Formula	Symmetry	Method	Remark	Mixing energy relative to V3Ni and Nb3Ni in the Pm-3n structure [meV atom⁻¹]
NbV5Ni2	P-4m2	optB88-vdW	doubtful: it includes the strain energy of another functional's geometry	30.53